1. RhCo3 (No. 65), biaxially strained by +1.6% in the (010) plane, cell otherwise fixed: MACE-MPA-0 (machine-learned potential) strain-induced change in total energy 8.216 meV/atom, average of the two in-plane principal stresses (tension taken as positive) 6.564 GPa
2. calcite-type gallium borate (No. 167), (10-10) biaxial strain, ε = +1%: PBEsol strain-induced change in total energy 1.951 meV/atom, average of the two in-plane principal stresses (tension taken as positive) 3.547 GPa
3. PZT 50/50 (No. 25), (010) biaxial strain, ε = +1.5%: MACE-MPA-0 (machine-learned potential) (remark: doubtful: it relaxed to a cell whose proportions differ from the given one's by over 8%) strain-induced change in total energy 2.291 meV/atom, average of the two in-plane principal stresses (tension taken as positive) 1.599 GPa
4. La3AgSiS7 (No. 173), biaxially strained by -1.5% in the (0001) plane, cell otherwise fixed: SevenNet-l3i5 (machine-learned potential) strain-induced change in total energy 4.447 meV/atom, average of the two in-plane principal stresses (tension taken as positive) -2.110 GPa
5. VF2 (P42/mnm), +0.5% biaxial strain in the (001) plane: MACE-MPA-0 (machine-learned potential) strain-induced change in total energy 0.213 meV/atom, average of the two in-plane principal stresses (tension taken as positive) 0.515 GPa
6. cubic BaZrO3 (Pm-3m), +0.75% biaxial strain in the (001) plane: CHGNet 0.3.0 (machine-learned potential) strain-induced change in total energy 1.762 meV/atom, average of the two in-plane principal stresses (tension taken as positive) 2.379 GPa
7. ordered PbS0.5Te0.5 (No. 25), (100) biaxial strain, ε = -1.5%: r²SCAN strain-induced change in total energy 3.412 meV/atom, average of the two in-plane principal stresses (tension taken as positive) -1.123 GPa
8. Ni3Fe (No. 166), uniaxially strained by +1% along [11-20]: EAM (force field) strain-induced change in total energy 0.559 meV/atom, σ (uniaxial, tension positive) 1.600 GPa
9. CoWP (No. 62), under +4.5% shear between [100] and [010]: PBE strain-induced change in total energy 11.19 meV/atom, τ_shear 6.385 GPa
10. lithium hydroxide (No. 129), uniaxially strained by +1.5% along [100]: PBE+D3 strain-induced change in total energy 0.365 meV/atom, σ (uniaxial, tension positive) 0.926 GPa
11. Cd3ZnS2Se2 (No. 6), biaxially strained by +2.4% in the (001) plane, cell otherwise fixed: Stillinger-Weber (force field) strain-induced change in total energy 13.22 meV/atom, average of the two in-plane principal stresses (tension taken as positive) 3.392 GPa
12. MoWS2Se2 (No. 187), (0001) biaxial strain, ε = -0.75%: GFN1-xTB (tight binding) strain-induced change in total energy 1.264 meV/atom, average of the two in-plane principal stresses (tension taken as positive) -1.494 GPa